With PBEsol, we obtain for Ga_Mg (6-fold site) in Mg₂O₄Si (Cmc2₁) (1 in 12) (remark: doubtful: the moment doesn't fit the electron count, so bands are partly filled on this k-mesh) a net spin moment of the cell of 0.875 μB and a largest spin moment on one atom of 0.209 μB.
With r²SCAN+rVV10, we obtain for Vac_V⁰ in Mg₂O₃V (Immm) (48-atom cell) a net spin moment of the cell of 1.061 μB and a largest spin moment on one atom of 2.285 μB.
With r2SCAN, we obtain for a neutral Y-on-Pt antisite in YPt2Ni3 (P6/mmm) (36-atom cell) (remark: doubtful) a net spin moment of the cell of 9.148 μB.
With PBEsol, we obtain for a neutral Al vacancy in Ca2AlGeP (P21/m) (30-atom cell) (remark: doubtful: it relaxed to a cell whose proportions differ from the given one's by over 8%) a net spin moment of the cell of 0.108 μB and a largest spin moment on one atom of 0.021 μB.
Calculations on a neutral Li vacancy in Cs3Li3As2 (R-3m) (32-atom cell) with DSH yield a net spin moment of the cell of 1 μB and a largest spin moment on one atom of 0.225 μB.
Calculations on V_N⁰ in Al₂InNP₂ (I-4m2) (30-atom cell) with r2SCAN (remark: doubtful: the moment doesn't fit the electron count, so bands are partly filled on this k-mesh) yield a net spin moment of the cell of 0.701 μB and a largest spin moment on one atom of 0.025 μB.
Calculations on V_Cs⁰ in cubic Cl₃CsMn (40-atom cell) with r2SCAN (remark: doubtful) yield a net spin moment of the cell of 0.001 μB and a largest spin moment on one atom of 4.383 μB.
Calculations on Ga substituting for Zn in CsRb3Zn2Sn2 (Pm) (1 in 8) with LDA (remark: doubtful) yield a net spin moment of the cell of 0.437 μB and a largest spin moment on one atom of 0.093 μB.